DFT results

compound	space group	theory	mean atomic volume [A^3/atom]
rhombohedral Cu2ReMoO6	R-3, rhombohedral	GGA-PBE	10.7
monoclinic YScGa2N4	Cm, monoclinic	GGA-PBE	11.9
SiGe	P3m1	Tersoff (force field)	21.3
WPI	P-6m2	PBE+D3(BJ)	19.7